DFT results

crystal	symmetry	case	functional	result
monoclinic Ba6F2NO3	C2/m, no. 12	(010) face, 11.7 Å slab	DFT (PBEsol)	DOS near EF (about ±0.2 eV) 0.301 states/eV per atom
Sc3Zn4Si2	P-62m	-	DFT (PBEsol)	DOS near EF (about ±0.2 eV) 0.358 states/eV per atom; G_VRH 77.96 GPa; Hill Young's modulus EH 187.4 GPa; c11 193.8 GPa; c12 49.77 GPa; c13 67.17 GPa
tetragonal barium manganese phosphide BaMnP	P4/nmm, no. 129	(100) face, 5.7 Å slab	HSE03	DOS near EF (about ±0.2 eV) 0.534 states/eV per atom; spin polarization near EF -18.63 %; largest atomic spin magnetic moment 3.491 μB
hexagonal magnesium copper aluminum germanide Mg3CuAl3Ge2	P-62m, no. 189	-	r2SCAN+D3(BJ)	DOS near EF (about ±0.2 eV) 0.280 states/eV per atom